First-principles data

PET-OMat-S (machine-learned potential) gives FeCaLiO<sub>3</sub> (C2) a Θ<sub>D</sub> (elastic) of 569.3 K.
PBEsol gives NbBaP<sub>2</sub> (R-3m) a Θ<sub>D</sub> (elastic) of 364.8 K.